tetragonal LiHf4IrBi2 (I4/mcm), (110) face
functional: DFT-r2SCAN
specific surface energy: 0.6 J m-2

orthorhombic Ti2NbMoCu2 (Pmma), (001) face
functional: DFT-r2SCAN
specific surface energy: 2.0 J m-2

hexagonal HfAuGa (P-6m2), (10-12) face
functional: DFT-r2SCAN
specific surface energy: 1.7 J m-2

CeOs3 (Pm-3m), (221) surface
functional: DFT-PBE
specific surface energy: 1.0 J m-2

monoclinic Pb3O2I2 (C2/m), (201) face
functional: r2SCAN+rVV10
specific surface energy: 0.3 J m-2

delta′-NbN (P63/mmc), (10-11) surface
functional: DFT-PBE
specific surface energy: 2.1 J m-2

marcasite-type OsN2, (110) face
functional: DFT-r2SCAN
specific surface energy: 1.4 J m-2

orthorhombic RhPtGe (Pnma), (112) face
functional: DFT-r2SCAN
specific surface energy: 1.5 J m-2

full-Heusler Ru2TiSn, (331) face
functional: r2SCAN+rVV10
specific surface energy: 2.8 J m-2

tetragonal Li2WS4 (I-42m), (001) face
functional: r2SCAN+rVV10
specific surface energy: 0.1 J m-2

orthorhombic Ir2Si (Pnma), (013) face
functional: DFT-r2SCAN
specific surface energy: 2.1 J m-2

TlPb2Se6 (I4/mcm), (001) surface, another cut
functional: r2SCAN+rVV10
specific surface energy: 0.4 J m-2